Computed values

InGaZnO₄ with an amorphous structure, In atom (bonded to 6 O; 3.86 Å from the defect) at an O vacancy holding one H (charge -1; as H on metal; the missing O was bonded to 1 In, 1 Ga and 1 Zn; nearest metals Zn at 2.0 Å, In at 2.1 Å, Ga at 2.2 Å, Ga at 2.6 Å and Ga at 2.9 Å)
functional: HSE06 on r²SCAN geometries
remark: such values missed their lab check, which had only other elements; a learned potential made the glass; it may ionize in a larger cell; metals trap two of the electrons, and in HSE06 such forms are almost never as stable as charge +1
indium-115 quadrupolar coupling C_Q: 199 MHz